DFT results

orthorhombic Sm<sub>2</sub>S<sub>3</sub> in Pnma, orthorhombic by AMSET (on r²SCAN's bands) -> μ<sub>n</sub> (photodiode) 75.9 cm²/(V s), mobility μ<sub>p</sub> of holes in the photodiode material 25.5 cm²/(V s)
monoclinic Ga<sub>2</sub>S<sub>5</sub> in C2/c, monoclinic by a calculation of effective masses (r²SCAN on HSE06+D3's structure, without spin-orbit coupling) -> abs(E<sub>c</sub>↑ − E<sub>c</sub>↓) 0.00 eV, interband spacing to the next-higher band at the electron band edge 0.02 eV, minimum energy spacing between the highest and second-highest valence bands near the band edge 0.00 eV, hole effective mass in the lightest direction 0.86 mₑ, highest hole effective mass in any crystal direction 28.25 mₑ, energy separation between the VBM and the opposite-spin valence band edge 0.00 eV